Computed values

AlPtSi (Cmce) by r²SCAN -> mass per unit volume 8.75 g/cm³, energy above the lowest-energy combination of other phases 76 meV per atom, energy of cohesion 5.37 eV atom⁻¹, N(EF) 0.23 per eV per atom
vanadium disulfide (VS2) (R-3m) by r²SCAN+rVV10 -> mass per unit volume 2.72 g/cm³, energy above the lowest-energy combination of other phases 264 meV per atom, energy of cohesion 4.50 eV atom⁻¹